LiGaP2S6 [P312]; r²SCAN+rVV10; net magnetic moment 0.00 μB/atom
manganese iodide MnI2 [Pbcn]; r²SCAN+U+rVV10; largest atomic moment 4.59 μB; magnetisation 0.00 T; lead of parallel spins over the best other order -25.6 meV per magnetic atom; vs measured: MnI2 (CdI2 type, P-3m1): ordered moment = 4.6 μB (for Mn, helimagnetic phase)